Simulation summary

tetragonal AgPt4Zn3 (space group I4/mmm, No. 139), in the MgPt4Zn3 lattice / r2SCAN / avg. NN distance r_NN: 2.647 Å / mean distance d_avg of the 12 nearest atoms from the Ag site: 2.791 Å